First-principles data

1. tetragonal Zn8BaS9 (P-4m2): HSE calculated Eg (direct) 2.59 eV
2. trigonal iridium ditelluride (P-3m1): r²SCAN+rVV10 layer exfoliation energy 47.4 meV/Å^2, exfoliation energy without dispersion correction 27.0 meV/Å^2
3. hexagonal YHSe (P63/mmc): DD-r²SCANH with spin-orbit coupling DD-r2SCANH minimum direct gap minus fundamental gap 0.00 eV
4. orthorhombic TlAu3K2 (Pmma): DFT-LDA volume 26.1 Å³ per atom
5. orthorhombic dilithium hydrogen phosphate (Pmn21): a learned potential, on a structure that the potential relaxed and DFT didn't MLIP-relaxed volume (no DFT relaxation) 9.72 Å³ per atom, energy of formation ΔEf from a machine-learned interatomic potential at the geometry optimized with that potential rather than DFT -2.367 eV atom⁻¹, machine-learned force field energy above the hull of competing phases (MLFF-optimised geometry, not optimised by DFT) 29 meV per atom
6. rhombohedral MgAgF3 (R-3): r²SCAN with spin-orbit coupling VBM spin splitting (r2SCAN) 0.000 meV, Rashba parameter at the VBM (r2SCAN) 0.00 eV Å, CB-edge spin splitting Δc from r2SCAN 0.000 meV, r²SCAN conduction-band-edge Rashba constant 0.00 eV Å, valence-band-edge valley splitting calculated with r²SCAN 0.000 meV
7. ScTeCl (Cmcm): r²SCAN, of the electrons alone, at long wavelengths refractive index anisotropy (Δn) 1.009, index of refraction (n) 2.690
8. cubic GaRbSiF6 (F-43m): r²SCAN+rVV10 volume 15.1 Å³ per atom